AgCdVSO3 [P1]; DFT-PBEsol; cell volume per atom: 17 Å3/atom